Calculated properties

rev-vdW-DF2 predicts that solid Mo2(iPr-amd)2(OAc)2 (molecular crystal, space group P-1, 1 formula unit per primitive cell) has a mean Mo-O bond length of 2.121 Å, a mean Mo-N bond length of 2.134 Å, a mean bridged Mo-Mo distance of 2.091 Å, a shortest intermolecular N-H contact of 2.56 Å, a shortest intermolecular C-H contact of 2.72 Å and a shortest intermolecular H-H contact of 2.21 Å.